Simulation summary

With ωB97M-V//ωB97X-D3(BJ), we obtain for gaseous TeOBr (name: bromooxotellurium) (remark: a ground state's spin is unsure) an anion energy change on optimisation from the neutral molecule's geometry of -0.19 eV.

Calculations on a single Ag adatom at a close-packed step on Ag(100) with transition-state theory on PBEsol with r²SCAN+rVV10's prefactor (remark: the same calculation in r2SCAN+rVV10 missed its lab check on barriers) yield a jump rate per path over the step edge to the lower terrace at 25 °C of 2.2 s⁻¹, a jump rate per path over the step edge to the lower terrace at 100 °C of 590 s⁻¹, a jump rate per path over the step edge to the lower terrace at 250 °C of 340000 s⁻¹ and a jump rate per path over the step edge to the lower terrace at 400 °C of 1.2e+07 s⁻¹.

With rev-vdW-DF2//r²SCAN+rVV10, we obtain for the reaction N-H* + MoF6 → N-MoF5* + HF on AlN(0001) with 3/4 ML NH₂ and 1/4 ML NH₃ on the top-layer Al atoms (1.00 nm² cell) (remark: r2SCAN+rVV10 missed its lab check on barriers; a lower path may exist; a proton moves first, over the path's highest saddle; the polar slab has an unscreened field) a transition-state energy of a proton's move on adsorption (relative to the separated reactants) of 0.24 eV.

With B2GP-PLYP-D3(BJ)//ωB97X-D3(BJ), we obtain for gaseous SiF3(SH) (name: trifluoro(sulfanyl)silane) (remark: not checked against measurements) a vertical ionization potential of 11.11 eV, an adiabatic IP of 10.57 eV, an AEA to a weakly bound anionic complex of fragments of 0.06 eV and a vertical detachment energy (VDE) of the anion as a loosely bound fragment complex of 3.35 eV.

With PBEsol + Boltzmann transport with a constant relaxation time, we obtain for the Au-In compound Au₃In in Pmmn, No. 59 (r2SCAN structure, axes a < c < b) (remark: the same calculation in r2SCAN missed its lab check on Hall coefficients for a constant mean free path; the mean Hall coefficient's sign depends on the scattering that is assumed) an ordinary Hall effect (OHE) coefficient in a weak a-axis magnetic field at 295 K (negative for electrons) of 0.049 ×10⁻¹⁰ m³/C, an ordinary Hall effect (OHE) coefficient in a weak b-axis magnetic field at 295 K (negative for electrons) of 0.049 ×10⁻¹⁰ m³/C, a low-field ordinary Hall coeff. (295 K, B ∥ c, n-type negative) of 0.235 ×10⁻¹⁰ m³/C and a low-field ordinary Hall constant at 295 K, averaged over field directions (positive if hole-like) of 0.111 ×10⁻¹⁰ m³/C.

Calculations on vanadium on Mo's site beside O on S's site in free-standing monolayer 2H-MoS2 with r²SCAN+rVV10 (remark: not checked against measurements) yield a formation energy when neutral (from bcc V, O2 gas, bcc Mo and α-S) of -1.33 eV.

With r²SCAN, we obtain for an In atom (neighbours O at 2.04, 2.11, 2.12, 2.15 and 2.26 Å; nearest metal Ga at 2.93 Å; 4.78 Å from the defect) at an O vacancy (charge +1; the missing O was bonded to 2 In and 1 Zn; nearest metals In at 2.1 Å, In at 2.3 Å, Zn at 2.3 Å, In at 3.0 Å and In at 3.2 Å) in amorphous 2:1:3 indium-gallium-zinc oxide (remark: a learned potential made the glass; this form is never the stable one in HSE06) a s contribution to the local spin moment in the PAW sphere of 0.004 electrons, a spin-up minus spin-down p occupancy of the atom's PAW sphere of 0.003 electrons and an atomic d spin population ρ_d within the PAW radius of 0.001 electrons.

Calculations on the etch step (*Si)2(*SiH)SiF + HF(g) → (*Si)2SiF2 + *SiH2 (HF breaking the Si-Si dimer bond; biaxially strained by -2%) on Si(100)-(2×1):H with one H on each dimer atom (1.14 nm² cell) with ωB97M-V//r²SCAN+rVV10 with a CCSD(T) cluster correction (remark: r2SCAN+rVV10 missed its lab check on barriers) yield an activation energy E_a, referenced to the adsorbed state of 1.75 eV, a ΔE_TS (relative to the separated reactants) of 1.41 eV and an activation energy of the reverse reaction of 2.90 eV.

Calculations on an O atom (bonded to 2 Hf at 2.00 to 2.03 Å and 1 Ru at 2.32 Å; 2.4 Å into the amorphous HfO2 from the electrode's outer plane) in a stack of amorphous HfO₂ MIM capacitor with Ru(0001) electrodes with r²SCAN ΔSCF (remark: atoms' shifts narrowly missed their lab check; one small model of the interface; the stack has a lower, rebuilt form; the shift's zero is unsure by a few tenths of an eV) yield an O 1s XPS chemical shift referenced to the average binding energy of amorphous HfO₂ sites 3 to 5.5 Å from the metal of -0.18 eV.

Calculations on CO on CH₃-passivated amorphous SiO₂ with 4.1 Si-bound CH₃ groups per square nanometre (coverage 0.69 per nm², intact) with HSE06-D3//r²SCAN+rVV10 (remark: not checked against measurements; one small patch, and a learned potential made the glass) yield an electronic adsorption energy ΔE_ads, exothermic negative of -0.25 eV.

With r²SCAN, we obtain for the Σ3 (111) twin boundary in B20 CoSi (remark: not checked against measurements; r2SCAN probably overstates its magnetism) a W_sep of 3.26 J/m2.

With r²SCAN+rVV10, we obtain for Ni3/Ru(0001) (lowest form found, unreacted with the surface) (remark: this method missed its lab check) a cluster binding energy per atom vs. separated adatoms on the surface (positive = bound) of 0.26 eV, a reaction energy for cluster(N) → cluster(N−1) + isolated adatom, all adsorbed of 0.54 eV, an E_f/atom, referenced to the bulk metal of 0.55 eV and a cluster binding energy per atom with respect to atoms in vacuum (> 0 if bound) of 4.30 eV.